Within r2SCAN+rVV10, C13H11CuN3O5S (P1) is found to have a theoretical minimum direct band gap of 1.72 eV.
Ga2OsO6 (P4_2/mnm) was studied in r²SCAN, where its DOS at EF with SOC equals 0.19 per eV per atom.
CuIr2Te4 (Fd-3m) was studied in r²SCAN, where its elastic constant C11 equals 136 GPa, its elastic constant C12 equals 62.3 GPa and its elastic constant C44 equals 25.8 GPa.
Sr2CuAuSb2 (P-6m2) was studied in r2SCAN+rVV10, where its avg. Bader charge (Sr) equals 1.44 e, its avg. Bader charge (Cu) equals -0.24 e, its avg. Bader charge (Au) equals -0.92 e and its avg. Bader charge (Sb) equals -0.86 e.
Within r²SCAN, Ba3Ga2ZrO8 (P-3m1) is found to have a bulk elastic modulus of 105 GPa.
Within r²SCAN, KBaZnF6 (P312) is found to have a volume of 18 A^3/atom.
CaCu2GeSe4 (I-42m) was studied in r²SCAN, where its volume equals 24 A^3/atom.
Within r2SCAN+rVV10, Tl3Au2Br7 (I4/mmm) is found to have a real part of the dielectric constant at a wavelength of 633 nm of 1.1 and an optical dielectric constant (imaginary part, 633 nm) of 0.92.
Within r2SCAN+rVV10, C10H10BrClN2OS (P-1) is found to have an elastic constant C45 of 0.9 GPa, an elastic constant C46 of -1.2 GPa and an elastic constant C56 of 0.9 GPa.
Y3Au2Al (P4/mmm) was studied in r²SCAN, where its theoretical bandgap energy equals 0.0 eV.
CuZnSn2As4 (I-4) was studied in r2SCAN+rVV10, where its Cu-3d N(EF) per eV per Cu atom equals 0.41, its Zn-3d N(EF) per eV per Zn atom equals 0.025, its Sn-5s N(EF) per eV per Sn atom equals 0.010, its Sn-5p N(EF) per eV per Sn atom equals 0.094, its As-4s N(EF) per eV per As atom equals 0.017 and its As-4p N(EF) per eV per As atom equals 0.46.
Within r²SCAN, ScFe2P2 (I4/mmm) is found to have a CIELAB lightness L* of 72, an a* value of 1, a CIELAB b* of 3 and a C* value in CIELAB color space of 3.
Within r2SCAN+rVV10, CuMnTe4 (P2_1/c) is found to have a DOS at EF of 0.33 per eV per atom.
YCuSn (P6_3mc) was studied in r²SCAN, where its DOS at EF with SOC equals 0.12 per eV per atom.
Rb3Ru2O6 (R3) was studied in r²SCAN, where its enthalpy of formation equals -1.4 eV atom⁻¹.
Within r²SCAN, La6Cu5Al (Cmmm) is found to have an enthalpy of formation of -0.2 eV atom⁻¹.